Calculated properties

SnGeBi4Te8 in Cm, sheet, 1 layer | HSE06@PBE (remark: doubtful) | VBM depth below vacuum 5.28 eV